First-principles data

Formula & Case & Functional & Remark & Result \\
\hline
Ge(100)-(2×1), with one Cl on each dimer atom & etch step (*Ge)2(*GeCl)GeCl + H2O(g) + H2O(g) → (*Ge)2(*GeCl)Ge(OH) + HCl(g) + H2O(g) (H2O replacing Cl, with a second H2O as the proton's relay), 1.28 nm² cell & RPBE//r²SCAN+rVV10 & r2SCAN+rVV10 missed its lab check on barriers; a higher saddle may lie on the way; a lower path may exist; the saddle may be that of another motion & reverse barrier from the adsorbed products 0.52 eV \\
H-covered Si(110) with one adatom bound to each topmost Si & etch step (*Si)(*SiH)Si(OH)2 + H2O(g) + NH3(g) → (*Si)Si(OH)3 + *SiH2 + NH3(g) (H2O breaking the Si-Si chain bond, with NH3 as the proton's relay; once the site has reacted with 1 H2O), supercell cross-section 1.25 nm² & r²SCAN+rVV10 & this method missed its lab check on barriers; a higher saddle may lie on the way; other bonds change too; the saddle covers only a later part of the step; the saddle covers only part of the step & reverse energy barrier ΔE‡ relative to an intermediate 1.58 eV \\
amorphous InGaZnO4 with 6.9×10¹⁴ OH/cm² & reaction O-Hf(NMe2)3* + H2O → O-Hf(NMe2)2(OH)* + HNMe2 (co-reactant's ligand exchange; following O-H* + Hf(NMe2)4 → O-Hf(NMe2)3* + HNMe2; the grafted Hf is bonded to one O and one OH of the surface), periodic surface cell, 1.16 nm² & HSE06-D3(BJ)//r²SCAN+rVV10 & r2SCAN+rVV10 missed its lab check on barriers; a barrierless path may exist; a higher saddle may lie on the way; one patch of a glass that a learned potential made; other bonds change too; the saddle covers only a later part of the step; the saddle covers only part of the step & reverse barrier from the adsorbed products 0.76 eV \\
a C dangling bond (backed by three Si) near the interface of SiO2 on the polar faces of 4H-SiC (model 2) & 0.8 Å into the 4H-SiC from interface 2, the C face, (000-1), of 4H-SiC against SiO2, total charge 0, reaction: C• + H2 → C-H + H & LC-ωPBE & one path at one site in one model; the same calculation in HSE06 missed its lab check & reverse energy barrier 0.31 eV \\
bare cubic TaN(100), distorted & etch step *NH2 + *NH → *N + NH3(g) (NH3 forming from NH2 and a neighbouring NH; once the site has reacted with 3 HCl), 1.54 nm^2 surface supercell & r²SCAN+rVV10 & not checked against measurements; a higher saddle may lie on the way; its electronic state is in doubt; other bonds change too; the ideal slab's distortion is peculiar to this cell; the initial surface may have a lower form; the reference surface relaxed to a lower form; the saddle covers only a later part of the step; the saddle covers only part of the step & reverse barrier from the adsorbed products 1.38 eV \\
low-cristobalite SiO2(101) carrying 4.9 single silanol (≡Si–OH) sites per nm² & etch step (*CH2)2(*O)SiF + HF(g) + H2O(g) → (*CH2)2SiF2 + *OH + H2O(g) (HF breaking the Si-O back bond, with H2O as the proton's relay; CH2 in place of two of the site's O neighbours), supercell cross-section 1.63 nm² & r²SCAN+rVV10 & this method missed its lab check on barriers; a higher saddle may lie on the way; a lower path may exist; the saddle covers only a later part of the step; the saddle covers only part of the step & reverse barrier from the adsorbed products 1.60 eV \\
hydroxylated m-HfO2(-111) with 2.3 terminal and 2.3 bridging OH groups per nm² & reaction O-H* + SiPh(OMe)3 → O-SiPh(OMe)2* + MeOH (first ligand exchange), periodic surface cell, 1.31 nm² & ωB97M-V//r²SCAN+rVV10 & r2SCAN+rVV10 missed its lab check on barriers; a higher saddle may lie on the way; the saddle covers only a later part of the step; the saddle covers only part of the step & reverse barrier from the adsorbed products 1.64 eV \\
Ta(110) with 4.9×10¹⁴ Cl/cm² on its terrace & etch step *TaCl2 + *Cl → TaCl3(g) (the Ta is an adatom, and takes Cl from the terrace), 1.23 nm^2 surface supercell & RPBE//r²SCAN+rVV10 & not checked against measurements; a higher saddle may lie on the way; the product is barely a minimum & reverse barrier from the adsorbed products 0.04 eV \\
near-interface Si dangling bond with three O back-bonds at SiO2/Si-strained Si0.75Ge0.25(110) & 4.3 Å into the amorphous SiO2 from interface 2, total charge 0, reaction: Si• + H2S → Si-SH + H & RPBE & one path at one site in one model; the bonds that change differ from those named; an end point may not be fully relaxed; may include a change elsewhere in the stack; only one step of a longer route, starting from an intermediate; not checked against measurements & reverse energy barrier 0.18 eV \\
N vacancy near the interface of SiO2 on the polar faces of Al0.25Ga0.75N & 5.9 Å into the Al0.25Ga0.75N from interface 2, the N face, (000-1), of Al0.25Ga0.75N against SiO2, total charge +2, reaction: H in the N vacancy → the vacancy + H on a nearby anion & r2SCAN & one path at one site in one model; the products have a lower arrangement; not checked against measurements & reverse energy barrier 0.70 eV; reaction energy 1.66 eV \\
near-interface O vacancy in Si4O5N2/Si(001) & 1.3 Å into the Si from interface 2, total charge +1, reaction: Si-H-Si → Si-Si + H on a nearby anion & r2SCAN & one path at one site in one model; the products have a lower arrangement; not checked against measurements & reverse energy barrier 0.71 eV; reaction energy 0.69 eV \\
an O vacancy near the interface of SiO2 on the polar faces of GaN & 6.1 Å into the amorphous SiO2 from interface 1, the Ga face, (0001), of GaN against SiO2, total charge 0, reaction: Si-Si + a free H atom → Si• + H-Si, or a bridge of H & LC-ωPBE & one path at one site in one model; not checked against measurements & reverse energy barrier 2.13 eV \\
bare Al(111) & reaction Pt(MeCp)Me3 → Pt(MeCp)Me2* + Me* (dissociative adsorption), 1.10 nm² cell & r²SCAN+rVV10 & this method missed its lab check on barriers; a barrierless path may exist; a higher saddle may lie on the way; a lower path may exist; other bonds change too & barrier for the reverse reaction 2.08 eV \\
(0001) surface of β-Si3N4 terminated by NH2 (6.0 nm⁻²) and NH (6.0 nm⁻²) & etch step (*N)2(*NH)Si(OH) + H2O(g) + NH3(g) → (*N)2Si(OH)2···*NH2 + NH3(g) (H2O adding across the Si-N back bond (to *NH), with NH3 as the proton's relay), supercell cross-section 1.50 nm² & HSE06-D3(BJ)//r²SCAN+rVV10 with a ωB97M-V cluster correction & r2SCAN+rVV10 missed its lab check on barriers; a higher saddle may lie on the way; a lower path may exist; the saddle covers only a later part of the step; the saddle covers only part of the step & reverse barrier from the adsorbed products 1.11 eV \\
O vacancy in the vicinity of the a-SiO2/a-La2O3 interface & 1.2 Å into the amorphous SiO2 from interface 1, total charge 0, reaction: Si-Si + HF → Si-F + H-Si & HISS & one path at one site in one model; may include a change elsewhere in the stack; the products have a lower arrangement; not checked against measurements & reverse energy barrier 3.10 eV; reaction energy -1.39 eV \\
pristine GaAs(110) & etch step *AsH2 + *AsH → *As + AsH3(g) (AsH3 forming from AsH2 and a neighbouring AsH; once the site has reacted with 3 HF), supercell cross-section 1.35 nm² & r²SCAN+rVV10 & not checked against measurements; a higher saddle may lie on the way; the initial surface may have a lower form; the product's form varies between like surfaces; the reference surface relaxed to a lower form; the saddle covers only a later part of the step; the saddle covers only part of the step & reverse barrier from the adsorbed products 1.17 eV \\
O vacancy close to the interface between Al2O3 and 4H-SiC(0001) & 5.4 Å into the amorphous Al2O3 from interface 1, the Si face, (0001), of 4H-SiC against Al2O3, total charge +1, reaction: H in the O vacancy → the vacancy + H on a nearby anion & HSE06 & one path at one site in one model; the products have a lower arrangement; not checked against measurements & reverse energy barrier 1.39 eV; reaction energy 0.87 eV \\
germanium dangling bond with two Ge neighbors and one O neighbor, near the interface between Ge(001) and Al2O3 & 0.3 Å into the Ge from interface 2, the lower (001) face of Ge against Al2O3, total charge 0, reaction: Ge-H → bare Ge + H on a nearby anion & RPBE & one path at one site in one model; the products have a lower arrangement; not checked against measurements & reverse energy barrier 0.45 eV; reaction energy -0.04 eV \\
a Si dangling bond (backed by three O) near the interface of SiO2 on Si(001) (model 2) & 2.6 Å into the amorphous SiO2 from interface 1, total charge +1, reaction: Si-H → bare Si + H on a nearby anion & HISS & one path at one site in one model; the products have a lower arrangement; the same calculation in HSE06 missed its lab check & reverse energy barrier 0.99 eV \\
silicon dangling bond with two Si neighbors and one O neighbor, near the interface between Si(001) and Al2O3 & 0.6 Å into the Si from interface 1, the upper (001) face of Si against Al2O3, total charge +1, reaction: Si-H → bare Si + H in a nearby bond & HSE06 & one path at one site in one model; this method missed its lab check & reverse energy barrier 0.73 eV \\
O vacancy in the vicinity of the a-SiO2/a-Al2O3 interface & 6.1 Å into the amorphous SiO2 from interface 1, total charge 0, reaction: among the atoms of Si-Si + HF, a step that breaks F-H and forms Si-H and Si-F & RPBE & one path at one site in one model; a more direct path may be much lower; may include a change elsewhere in the stack; not checked against measurements & reverse energy barrier 3.90 eV \\
GaN (0001) slab carrying 0.75 F per top Ga & etch step *GaF2 + HF(g) → *GaF2-F + H (on 1 N) (HF splitting its H-F bond), 1.05 nm^2 surface supercell & rev-vdW-DF2//r²SCAN+rVV10 & not checked against measurements; other bonds change too; the polar slab has an unscreened field; the product isn't quite the equation's & reverse activation barrier, E_a,rev 0.57 eV \\
adsorbate-free wurtzite ZnO(10-10) & ligand transfer O* + GeF4 → O-GeF3* + F*, which hands F to a top Zn atom (originally bonded to 3 O), 1.34 nm^2 surface supercell & RPBE//r²SCAN+rVV10 & not checked against measurements; a higher saddle may lie on the way; the saddle covers only a later part of the step; the saddle covers only part of the step & reverse activation barrier, E_a,rev 0.34 eV \\
hydroxylated β-Ga2O3(010), with 5.8 terminal OH and 5.8 bridging OH per nm² & etch step *Ga + *OH + HBr(g) → *Ga-Br + H2O(g) (HBr turning OH into H2O), 1.37 nm² cell & HSE06-D3(BJ)//r²SCAN+rVV10 & not checked against measurements; a barrierless path may exist; a higher saddle may lie on the way; the saddle covers only a later part of the step; the saddle covers only part of the step & reverse barrier from the adsorbed products 0.56 eV \\
clean Si(001)-2×1 with a single P atom immediately beneath the site & reaction BH3(g) → BH2* + H* (dissociative adsorption) at the two atoms of one dimer (bare Si and bare Si), periodic surface cell, 2.36 nm² & HSE06-D3(BJ)//r²SCAN+rVV10 & r2SCAN+rVV10 missed its lab check on barriers; a higher saddle may lie on the way; its electronic state is in doubt; the saddle covers only a later part of the step; the saddle covers only part of the step & barrier for the reverse reaction 0.05 eV \\
a Ge dangling bond (backed by two Ge and one Si) near the interface of SiO2 on relaxed Si0.25Ge0.75(001) & 0.5 Å into the Si0.25Ge0.75 from interface 2, total charge 0, reaction: Ge• + HCl → Ge-Cl + H & HSE06 & one path at one site in one model; the released atom ends up bonded, not free; an end point may not be fully relaxed; more than one step, with one saddle converged; not checked against measurements & reverse energy barrier 1.10 eV \\
Ru(10-10) with 1.1×10¹⁴ F/cm² on its terrace & etch step *RuF3 + *F → RuF4(g) (the Ru is an adatom, and takes F from the terrace), 0.92 nm^2 surface supercell & r²SCAN+rVV10 & not checked against measurements; a higher saddle may lie on the way; r2SCAN+rVV10's magnetism here may be an artefact & reverse barrier from the adsorbed products 0.31 eV \\
As dangling bond (back-bonds to one As, one Ga and one In) near Al2O3 on In0.5Ga0.5As(001) with an As-terminated surface & 1.3 Å into the In0.5Ga0.5As from interface 1, the upper As-terminated (001) face of In0.5Ga0.5As against Al2O3, total charge 0, reaction: As-H → bare As + H on a nearby anion & HSE06 & one path at one site in one model; the products have a lower arrangement; not checked against measurements & reverse energy barrier 0.32 eV; reaction energy 1.54 eV \\
pristine (11-20) facet of AlN & reaction GaCl3(g) → GaCl2* + Cl* (dissociative adsorption; GaCl2 goes to the Al atom and Cl to the N atom) at two bonded surface atoms (bare Al and bare N), slab area 1.07 nm² per cell & rev-vdW-DF2//r²SCAN+rVV10 & r2SCAN+rVV10 missed its lab check on barriers; other bonds change too & activation energy of the backward reaction 0.40 eV \\
Si2N2O (amorphous, surface groups per nm²: 1.7 NH2, 3.4 OH, 3.4 NH) & etch step (*NH)(*O)SiF2 + HCl(g) → (*NH)SiClF2 + *OH (HCl breaking the Si-O back bond; once the site has reacted with 1 HF), Si with initial-state bonds to F at 1.58 and 1.60 Å, to O at 1.62 Å and to N at 1.68 Å, 1.62 Å bond cleaving, in a 1.18 nm² cell & rev-vdW-DF2//r²SCAN+rVV10 & r2SCAN+rVV10 missed its lab check on barriers; a higher saddle may lie on the way; its edge-sharing tetrahedra may be unusually reactive; one patch of a glass that a learned potential made; one site of one small amorphous model; the saddle covers only a later part of the step; the saddle covers only part of the step; the surface is metastable, as it has a lower form & reverse activation barrier 0.86 eV \\
2×1-reconstructed Si(001) with all other surface sites terminated by H & reaction GeCl3* + H* → GeCl2* + HCl(g) (elimination from an adsorbed fragment; the group's Cl leaves with the other site's H) at neighbouring atoms of two dimers in one row (Ge-GeCl3 and Ge-H), slab area 2.36 nm² per cell & RPBE//r²SCAN+rVV10 & not checked against measurements; its electronic state is in doubt; the path's product lies well above the lowest & reverse barrier from the adsorbed products -0.07 eV \\
diamond (111) face with all other surface sites capped by H atoms & reaction H2O(g) → OH* + H* (dissociative adsorption) at two neighbouring top atoms (bare C and bare C), periodic surface cell, 0.88 nm² & HSE06-D3(BJ)//r²SCAN+rVV10 & r2SCAN+rVV10 missed its lab check on barriers; a spin crossing wasn't calculated & barrier for the reverse reaction 3.82 eV \\